Lu$_2$MoO$_6$ [I$\bar{4}$2m, No. 121] was studied in DFT-PBEsol, where its mean atomic volume equals 13 A^3/atom.

Within DFT-PBEsol, PbZn$_3$Hg$_2$S$_5$Se [Cm, No. 8] is found to have a Debye temperature Θ$_D$ from the average sound velocity of 186.4 K.

NaCP [Cc, No. 9] was studied in DFT-PBEsol, where its mean atomic volume equals 21 A^3/atom.

Within MACE-MPA-0 (machine-learned potential), Ru$_3$PtAl$_4$ [Pmmm, No. 47] is found to have a bulk modulus B$_0$ of 213 GPa.